formula & space group & theory & result \\
\hline
CsCuLu2S4 & Cmcm & r²SCAN shifted to the HSE06 gap & n (E ∥ a, λ = 589 nm) 2.56; refractive index for 589 nm light polarised parallel to the b-axis 2.45; c-axis refractive index at 589 nm 2.59 \\
K2In2B2P4O16(OH)2 & P-1 & r²SCAN shifted to the HSE06 gap & RI at 589 nm (vibration direction 45° from b) 1.60; refractive index (589 nm, 35° from c) 1.61; principal refractive index at 589 nm (36° from a) 1.61 \\
CoLi4O6Pd & C2 & r²SCAN+U shifted to the HSE06 gap & RI (λ = 589 nm, ⊥ ab plane) 2.47; principal refractive index at 589 nm (6° from a) 2.73; RI at 589 nm (vibration direction 6° from b) 2.74 \\
Ac3AlCu2O9 & P-3m1 & r²SCAN shifted to the HSE06 gap & ordinary refractive index at 589 nm 3.78; c-axis refractive index at 589 nm 3.44 \\
BiBr6In2Rb & R3 & r²SCAN shifted to the HSE06 gap with spin–orbit coupling & ordinary refractive index at 589 nm 2.35; c-axis refractive index at 589 nm 2.31 \\
F6NaW & C2/m & r²SCAN+U shifted to the HSE06 gap & refractive index (589 nm, 27° from c) 1.48; principal refractive index at 589 nm (60° from a) 1.50; refractive index for 589 nm light polarised parallel to the b-axis 1.50 \\
As4In2Sr3 & C2/c & r²SCAN+rVV10 shifted to the HSE06 gap & refractive index (589 nm, 33° from c) 3.53; principal refractive index at 589 nm (32° from a) 3.80; refractive index for 589 nm light polarised parallel to the b-axis 3.81 \\
Cl9Hg2MnRb3 & P-3m1 & r²SCAN+U+rVV10 shifted to the HSE06 gap & ordinary refractive index at 589 nm 2.01; c-axis refractive index at 589 nm 1.99 \\
Ba2IrO4Rb & I4/mmm & r²SCAN shifted to the HSE06 gap & ordinary refractive index at 589 nm 2.22; c-axis refractive index at 589 nm 2.05 \\
In3Na3O8Tc & R-3m & r²SCAN shifted to the HSE06 gap & ordinary refractive index at 589 nm 2.04; c-axis refractive index at 589 nm 1.85 \\
IrMgO6Pt & P-31c & r²SCAN shifted to the HSE06 gap & ordinary refractive index at 589 nm 2.61; c-axis refractive index at 589 nm 1.41 \\
SbScTe3 & Pnma & r²SCAN+rVV10 shifted to the HSE06 gap & n (E ∥ a, λ = 589 nm) 4.23; refractive index for 589 nm light polarised parallel to the b-axis 5.26; c-axis refractive index at 589 nm 4.96 \\
CoO10P2V2 & P21/c & r²SCAN+U shifted to the HSE06 gap & refractive index for 589 nm light polarised parallel to the b-axis 1.86; principal refractive index at 589 nm (16° from a) 1.87; refractive index (589 nm, 16° from c) 2.12 \\
Br9Cs3Mn2Pb & P-3m1 & r²SCAN+U+rVV10 shifted to the HSE06 gap & ordinary refractive index at 589 nm 2.00; c-axis refractive index at 589 nm 2.01 \\
CsMn2O4 & Pmmn & r²SCAN+U shifted to the HSE06 gap & n (E ∥ a, λ = 589 nm) 2.29; refractive index for 589 nm light polarised parallel to the b-axis 1.97; c-axis refractive index at 589 nm 2.21 \\
AgO8V3 & C2/m & r²SCAN shifted to the HSE06 gap & c-axis refractive index at 589 nm 1.54; refractive index along a* (λ = 589 nm) 2.60; refractive index for 589 nm light polarised parallel to the b-axis 2.64 \\